1. gaseous IrF3(NH2), name: amidotrifluoroiridium: B2GP-PLYP-D3(BJ)//ωB97X-D3(BJ) electronic energy of the doublet relative to the quartet 0.39 eV
2. gaseous W(PF3)2⁺, quartet, cation of: bis(trifluorophosphine)tungsten: PBE0-D3(BJ)//ωB97X-D3(BJ) (remark: the doublet is spin-contaminated, so the true gap may differ much; a ground state's spin is unsure) electronic energy of the doublet relative to the quartet 0.63 eV
3. gaseous IrMe⁺, quartet, cation of: methyliridium: B2GP-PLYP-D3(BJ)//ωB97X-D3(BJ) (remark: the doublet is spin-contaminated, so the true gap may differ much) electronic energy of the doublet relative to the quartet 0.48 eV
4. gaseous MoCp(allyl)⁺, quartet, cation of: (allyl)(cyclopentadienyl)molybdenum: PBE0-D3(BJ)//ωB97X-D3(BJ) (remark: a ground state's spin is unsure) electronic energy of the doublet relative to the quartet 0.04 eV
5. gaseous RhI2, name: rhodium diiodide: PBE0-D3(BJ)//ωB97X-D3(BJ) (remark: a ground state's spin is unsure) electronic energy of the doublet relative to the quartet 0.15 eV
6. gaseous MoMeF3⁻, quartet, anion of: trifluoro(methyl)molybdenum: ωB97M-V//ωB97X-D3(BJ) electronic energy of the doublet relative to the quartet 0.21 eV
7. gaseous FeCpMe(CO)⁺, quartet, cation of: carbonyl(cyclopentadienyl)(methyl)iron: ωB97M-V//ωB97X-D3(BJ) (remark: a ground state's spin is unsure) electronic energy of the doublet relative to the quartet 0.19 eV
8. gaseous BN⁺, quartet, cation of: boron mononitride: B2GP-PLYP-D3(BJ)//ωB97X-D3(BJ) (remark: the doublet is spin-contaminated, so the true gap may differ much) electronic energy of the doublet relative to the quartet 0.32 eV
9. gaseous IrMeF3, name: trifluoro(methyl)iridium: PBE0-D3(BJ)//ωB97X-D3(BJ) (remark: a ground state's spin is unsure) electronic energy of the doublet relative to the quartet 0.10 eV
10. gaseous OsF3, name: osmium trifluoride: ωB97M-V//ωB97X-D3(BJ) (remark: the doublet is spin-contaminated, so the true gap may differ much) electronic energy of the doublet relative to the quartet 0.37 eV
11. gaseous NbOCl⁻, quartet, anion of: chlorooxoniobium: PBE0-D3(BJ)//ωB97X-D3(BJ) (remark: the doublet is spin-contaminated, so the true gap may differ much) electronic energy of the doublet relative to the quartet 0.37 eV
12. gaseous PtO⁺, quartet, cation of: platinum monoxide: r2SCAN-D4//ωB97X-D3(BJ) (remark: the doublet is spin-contaminated, so the true gap may differ much) electronic energy of the doublet relative to the quartet 0.15 eV